{"compound": "Mo4S3TeSe4", "space_group": "Pm, monoclinic", "method": "PET-OMat-S (machine-learned potential)", "remark": "doubtful: it includes the strain energy of another functional's geometry", "Mo4S3Te5–Mo4S3Se5 mixing energy (Pm endmembers as reference) [meV per atom]": 7.532}